First-principles data

According to optPBE-vdW, the (001) surface of RuZnO4 (P2/c) (5.0 Å film) has an electronic DOS in a window of about ±0.2 eV centered on the Fermi energy of 0.688 states/eV per atom.